First-principles data

Task: estimate the DFT-r2SCAN result for monoclinic Cu2ZnGeS3Te (Cm, No. 8).
Answer: volume 20 Å³/atom